First-principles data

Formula; Case; Functional; Remark; Result
amorphous Ga-Zn oxide (Ga:Zn = 1:1); Ga atom (bonded to 4 O at 1.79 to 1.88 Å), defect-free, quenched sample 4; LAK on r2SCAN geometries; "such values missed their lab check; a learned potential made the glass"; quadrupole coupling C_Q of ⁷¹Ga 14.9 MHz
amorphous indium gallium zinc oxide with an atomic ratio of In:Ga:Zn = 1:4:1; Ga atom (bonded to 4 O at 1.85 to 1.90 Å), melt-quench model no. 5, without defects; r2SCAN with semicore states; "such values missed their lab check; a learned potential made the glass; the sign means little, as η is near 1"; quadrupole coupling C_Q of ⁷¹Ga 14.5 MHz
Ga-Zn-O in the amorphous phase (Ga:Zn at. ratio 2:1); Ga atom (bonded to 4 O at 1.81 to 1.90 Å), melt-quench model no. 7, without defects; r2SCAN with semicore states; "such values missed their lab check; a learned potential made the glass"; quadrupole coupling C_Q of ⁷¹Ga 17.3 MHz
In-Ga-O in the amorphous phase (In:Ga at. ratio 1:5); Ga atom (bonded to 4 O at 1.81 to 1.88 Å) (the lower in coupling of 2 such), melt-quench model no. 6, without defects; LAK on r2SCAN geometries; "such values missed their lab check; a learned potential made the glass; the sign means little, as η is near 1"; quadrupole coupling C_Q of ⁷¹Ga -12.1 MHz
amorphous Ga2O3; "Ga atom (bonded to 4 O; 3.88 Å from the defect) at interstitial H (charge -1; as a hydroxyl; nearest metals Ga at 2.4 Å, Ga at 2.5 Å, Ga at 2.7 Å, Ga at 2.9 Å and Ga at 3.2 Å)"; LAK on r2SCAN geometries; "such values missed their lab check; a learned potential made the glass; metals trap two of the electrons; includes a lasting rearrangement of the glass"; quadrupole coupling C_Q of ⁷¹Ga 15.5 MHz
amorphous Ga-Zn oxide (Ga:Zn = 5:1); Ga atom (bonded to 4 O at 1.82 to 1.86 Å), defect-free, quenched sample 7; r2SCAN with semicore states; "such values missed their lab check; a learned potential made the glass"; quadrupole coupling C_Q of ⁷¹Ga -10.2 MHz
amorphous indium gallium zinc oxide with an atomic ratio of In:Ga:Zn = 2:3:1; "Ga atom (bonded to 5 O; 3.68 Å from the defect) at an O vacancy holding one H (charge +1; as H on metal; the missing O was bonded to 1 In, 2 Ga and 1 Zn; nearest metals Ga at 2.0 Å, Zn at 2.1 Å, In at 2.3 Å, Ga at 2.4 Å and Ga at 3.4 Å)"; LAK on r2SCAN geometries; "such values missed their lab check; a learned potential made the glass; includes a lasting rearrangement of the glass"; quadrupole coupling C_Q of ⁷¹Ga 12.1 MHz
In-Ga-O in the amorphous phase (In:Ga at. ratio 1:2); "Ga atom (bonded to 5 O; to 4 O without the defect; 3.91 Å from the defect) at interstitial H (charge -1; as H on metal; nearest metals Ga at 1.7 Å, In at 1.9 Å, Ga at 3.0 Å, Ga at 3.3 Å and In at 3.3 Å)"; HSE06 on r2SCAN geometries; "such values missed their lab check; a learned potential made the glass; usually not the lowest form at this charge"; quadrupole coupling C_Q of ⁷¹Ga -22.3 MHz
amorphous indium gallium zinc oxide with an atomic ratio of In:Ga:Zn = 3:2:1; "Ga atom (neighbours O at 1.83, 1.89, 1.95 and 2.08 Å; H at 1.79 Å; nearest metal In at 3.06 Å; 1.79 Å from the defect) at an O vacancy holding one H (charge +1; as H on metal; the missing O was bonded to 1 In, 1 Ga and 1 Zn; nearest metals Ga at 1.8 Å, In at 2.1 Å, Zn at 2.3 Å, Ga at 3.1 Å and In at 3.7 Å)"; DFT (r2SCAN); "such values missed their lab check; a learned potential made the glass"; "quadrupole coupling C_Q of ⁷¹Ga -9.1 MHz; field-gradient asymmetry η 0.88"